Cr1 O6 W1 (P4/mmm, No. 123), external pressure of 3 GPa; PBE (remark: doubtful); density of states at the Fermi level 0.616 states/eV per atom